Compound & Symmetry & Functional & Remark & Result & experiment \\
\hline
Cr$_{3}$B$_{7}$O$_{13}$F & F$\bar{4}$3c & r2SCAN+U and HSE06 & has imaginary modes & high-frequency dielectric constant 2.95; refraction index 1.72; birefringence magnitude 0.000; electronic zero-frequency reflectivity R(0) 0.070; electronic polarisability 20.7 Å³ per formula unit; highest longitudinal-optic (LO) polar mode frequency 1278 cm-1 & - \\
Sc$_{2}$BaTe$_{4}$ & Pnma & r2SCAN and r2SCAN+rVV10 & - & high-frequency dielectric constant 9.45; ionic contribution to the dielectric constant 8.52; refraction index 3.07; birefringence magnitude 0.161; electronic zero-frequency reflectivity R(0) 0.259; electronic polarisability 39.3 Å³ per formula unit & - \\
CuK$_{2}$P$_{2}$O$_{7}$ & P$\bar{4}$2$_{1}$m & HSE & - & high-frequency dielectric constant 2.43; refraction index 1.56; birefringence magnitude 0.101; electronic zero-frequency reflectivity R(0) 0.048; electronic polarisability 13.8 Å³ per formula unit & - \\
CaIrO3-type iron(III) oxide & - & r2SCAN+U and HSE06 & - & high-frequency dielectric constant 7.10; ionic contribution to the dielectric constant 33.5; refraction index 2.67; birefringence magnitude 0.277; electronic zero-frequency reflectivity R(0) 0.206; electronic polarisability 7.65 Å³ per formula unit & Fe2O3 (hematite, R-3c): size of the birefringence = 0.28 (at 589 nm, approximate); Fe2O3 (α, R-3c): electronic permittivity = 6.7 (along c, 298 K, infrared-active phonon modes), refractive index = 3.05 (at 500 nm, interference layer reflectometry) \\
Hf$_{3}$Gd$_{4}$O$_{12}$ & P$\bar{1}$ & HSE & - & high-frequency dielectric constant 3.97; refraction index 1.99; birefringence magnitude 0.038; electronic zero-frequency reflectivity R(0) 0.110; electronic polarisability 30.6 Å³ per formula unit & - \\
MgSr$_{2}$TeO$_{6}$ & C2/m & r²SCAN & - & high-frequency dielectric constant 3.46; ionic contribution to the dielectric constant 10.9; refraction index 1.86; birefringence magnitude 0.008; electronic zero-frequency reflectivity R(0) 0.090; electronic polarisability 13.4 Å³ per formula unit & - \\
NiAs$_{2}$O$_{4}$ & P4$_{2}$/mbc & HSE & - & high-frequency dielectric constant 3.91; refraction index 1.98; birefringence magnitude 0.133; electronic zero-frequency reflectivity R(0) 0.108; electronic polarisability 11.3 Å³ per formula unit & - \\
LaAsO$_{3}$ & P2$_{1}$/c & r²SCAN & - & high-frequency dielectric constant 4.21; ionic contribution to the dielectric constant 10.2; refraction index 2.05; birefringence magnitude 0.086; electronic zero-frequency reflectivity R(0) 0.119; electronic polarisability 9.36 Å³ per formula unit & - \\